First-principles data

| Formula | Symmetry | System | Theory | Remark | Result |
|---|---|---|---|---|---|
| cubic InP | F-43m | P vacancy at the In core of the perfect 60° dislocation, Burgers vector 1/2⟨110⟩, line along ⟨110⟩, glide plane (111), core structure: glide set, with a 5/7 ring and a single period, one defect per 16.7 Å of line | r2SCAN meta-GGA | - | distance of the lowest-energy site from the dislocation core centre, charge state +1 3.4 Å; ΔV/V (Voronoi) of its most favorable site in the clean core (q = +1) 0.2 % |
| beta-Ga2O3 | - | substitutional manganese on the gallium site, octahedral Ga site, neutral, 4 unpaired electrons, 1e20 defects/cm³ | HSE06 (partly with r²SCAN force constants) + T-matrix and Boltzmann transport | the same calculation in r2SCAN missed its lab check; leaves out scattering by the defect's spin or reorientation; the longest shear waves are probably too slow | average phonon-defect scattering rate at 1 THz due to the mass difference only 0.0035 ns⁻¹ |